Simulation summary

1. wurtzite aluminium nitride, C_N, charge +1, spin 1, about C1 symmetry, nucleus: Al with 3 N at 1.84 to 1.87 Å and 1 C at 2.06 Å, 2.06 Å from the atom with the most spin: r2SCAN on HSE06 geometries (remark: the isotropic part lacks core polarization) ²⁷Al Fermi contact coupling A_iso -7.12 MHz, axial part b of the aluminum-27 hyperfine interaction (A∥ = A_iso + 2b) 6.60 MHz